InP in F-43m, in hydrostatic tension by r2SCAN → minimum In–P distance at maximum stress among atoms that are neighbors in the unstrained crystal 2.92 angstrom, longest In-P distance at maximum stress among pairs that are neighbours in the undeformed lattice 2.92 angstrom